hydroxylated α-cristobalite SiO2(101) with 4.9 single silanols per nm², reaction O-H* + WCl5 → O-WCl4* + HCl (first ligand exchange), surface cell area 1.63 nm² by HSE06-D3(BJ)//r2SCAN+rVV10 (remark: r2SCAN+rVV10 missed its lab check on barriers; a higher saddle may lie on the way; no saddle was found) → activation energy from the start of the reaction path 0.58 eV, maximum uphill energy along the full pathway through desorption, from any state to any later one 0.58 eV